| crystal | space group | case | theory | remark | result |
|---|---|---|---|---|---|
| Cu5Zn2Al | I4/mmm | (100) surface, 5.6 Å film | DFT-PBEsol | doubtful | DOS near E$_F$ (about ±0.2 eV) 0.289 states/eV per atom |
| (110)-oriented V$_3$Cr surface | P4/mmm | 6.2-Å-thick slab | DFT (r2SCAN) | - | DOS near E$_F$ (about ±0.2 eV) 1.433 states/eV per atom |
| Mg4Zr5 | I4/mmm | (100) surface, 9.4 Å film | DFT-PBEsol | - | DOS near E$_F$ (about ±0.2 eV) 1.204 states/eV per atom |
| HfSeTe | P$\bar{3}$m1 | sheet, number of layers: 2 | DFT (LDA) | - | DOS near E$_F$ (about ±0.2 eV) 0.214 states/eV per atom |
| CaMgPt$_2$Al | - | (100) film, thickness ≈ 10 Å, In substituted for the outermost Al | DFT-PBEsol | doubtful | DOS near E$_F$ (about ±0.2 eV) 0.402 states/eV per atom |
| (010)-oriented Ti$_2$Nb$_3$N$_5$ surface | C2/m | 8.6-Å-thick slab | DFT (r2SCAN) | - | DOS near E$_F$ (about ±0.2 eV) 0.386 states/eV per atom |
| (110)-oriented V$_4$WIr$_5$ surface | P4/mmm | 5.8-Å-thick slab | DFT (r2SCAN) | - | DOS near E$_F$ (about ±0.2 eV) 1.068 states/eV per atom |
| (100)-oriented Ir$_4$Pt$_5$ surface | I4/mmm | 8.2-Å-thick slab | DFT-PBEsol | - | DOS near E$_F$ (about ±0.2 eV) 1.583 states/eV per atom |
| (10$\bar{1}$0)-oriented V$_5$Cr surface | P6$_3$/mmc | 4.3-Å-thick slab | hybrid DFT (HSE06) | - | DOS near E$_F$ (about ±0.2 eV) 0.876 states/eV per atom |
| (110)-oriented Ni$_5$Ge surface | Cmme | 6.0-Å-thick slab | HSEsol | - | DOS near E$_F$ (about ±0.2 eV) 0.271 states/eV per atom; spin polarisation near the Fermi level -13.13 %; maximum site-projected spin moment 0.973 μ_B |
| (110)-oriented Y$_2$Sc$_3$ surface | I4/mmm | 4.8-Å-thick slab | hybrid DFT (HSE06) | - | DOS near E$_F$ (about ±0.2 eV) 1.443 states/eV per atom |
| (11$\bar{2}$0)-oriented MgSc$_4$C$_2$S surface | P$\bar{6}$m2 | 5.0-Å-thick slab | DFT-PBEsol | - | DOS near E$_F$ (about ±0.2 eV) 0.763 states/eV per atom |
| TiPdSi | P$\bar{6}$2m | - | r2SCAN+SOC | - | DOS near E$_F$ (about ±0.2 eV) 0.517 states/eV per atom |
| Ag$_2$RhBr$_6$ | P$\bar{3}$1m | sheet, 1-layer | HSE06+D3(BJ) | - | DOS near E$_F$ (about ±0.2 eV) 1.082 states/eV per atom |
| (010)-oriented NbV$_2$C surface | Cmcm | 8.8-Å-thick slab | DFT (r2SCAN) | - | DOS near E$_F$ (about ±0.2 eV) 0.822 states/eV per atom |
| Rb4Hg2O | C2/m | - | DFT-PBEsol | - | DOS near E$_F$ (about ±0.2 eV) 0.356 states/eV per atom; Hill-averaged shear modulus G$_H$ 4.39 GPa; Hill Young's modulus E$_H$ 11.48 GPa; ν (Hill average) 0.308; polycrystalline P-wave velocity 1.817 km s⁻¹; shear sound speed (polycrystalline) 0.958 km s⁻¹ |
| ScGaAl | - | (001) film, approximately 8 Å thick, indexed in the ordered unit cell, with In on the outermost Ga sites | DFT (r2SCAN) | - | DOS near E$_F$ (about ±0.2 eV) 0.544 states/eV per atom |
| (10$\bar{1}$1)-oriented MgRh$_2$Bi$_4$ surface | R$\bar{3}$m | 3.9-Å-thick slab | HISS | - | DOS near E$_F$ (about ±0.2 eV) 0.508 states/eV per atom |
| Mn3Pt2Ni5 | Pmmm | (110) surface, 8.4 Å film | DFT (LDA) | - | DOS near E$_F$ (about ±0.2 eV) 1.303 states/eV per atom; spin polarisation near the Fermi level -7.21 %; maximum site-projected spin moment 3.881 μ_B |
| GdP | - | (001) film, thickness ≈ 8 Å, Y substituted for the outermost Gd | WC | - | DOS near E$_F$ (about ±0.2 eV) 0.086 states/eV per atom; spin polarisation near the Fermi level 25.29 %; maximum site-projected spin moment 6.951 μ_B |
| MgHfZrAg | - | (110) film, thickness ≈ 9 Å, Li substituted for the outermost Ag | hybrid DFT (HSE06) | - | DOS near E$_F$ (about ±0.2 eV) 0.782 states/eV per atom |
| Ta2W | P-3m1 | (11-20) surface, 9.1 Å film | r2SCAN+SOC | - | DOS near E$_F$ (about ±0.2 eV) 0.964 states/eV per atom |
| (100)-oriented SrMg$_2$PtGa surface | I4mm | 8.7-Å-thick slab | DFT-PBEsol | - | DOS near E$_F$ (about ±0.2 eV) 0.548 states/eV per atom |
| FeCoAl2 | Fm-3m | - | MS1 | - | DOS near E$_F$ (about ±0.2 eV) 0.387 states/eV per atom; Fermi velocity averaged over the Fermi surface 5.165 10⁵ m/s |
| GdCuCd | P$\bar{6}$2m | - | HSE03 | - | DOS near E$_F$ (about ±0.2 eV) 0.621 states/eV per atom; spin polarisation near the Fermi level 21.62 %; maximum site-projected spin moment 7.231 μ_B |
| (11$\bar{2}$0)-oriented SrPtZn surface | P6$_3$/mmc | 6.5-Å-thick slab | AM05 | doubtful | DOS near E$_F$ (about ±0.2 eV) 0.387 states/eV per atom |
| (11$\bar{2}$0)-oriented Zr$_4$Sb$_2$AsP surface | P$\bar{3}$m1 | 9.6-Å-thick slab | hybrid DFT (HSE06) | - | DOS near E$_F$ (about ±0.2 eV) 0.344 states/eV per atom |
| Hf$_2$NbCN$_2$ | I4mm | - | HSEsol | - | DOS near E$_F$ (about ±0.2 eV) 0.255 states/eV per atom |
| Au3Ag | P63/mmc | (0001) surface, 9.6 Å film | hybrid DFT (HSE06) | doubtful | DOS near E$_F$ (about ±0.2 eV) 0.265 states/eV per atom |
| VRu2Zn | Fm-3m | (110) surface, 8.4 Å film | vdW-DF-cx | - | DOS near E$_F$ (about ±0.2 eV) 0.838 states/eV per atom |
| Au$_3$InGaSb | - | (100) film, approximately 8 Å thick, indexed in the ordered unit cell, with Al on the outermost In sites | DFT (r2SCAN) | - | DOS near E$_F$ (about ±0.2 eV) 0.343 states/eV per atom |
| MoPd2 | R-3m | (0001) surface, 13.5 Å film | rVV10 | - | DOS near E$_F$ (about ±0.2 eV) 1.138 states/eV per atom |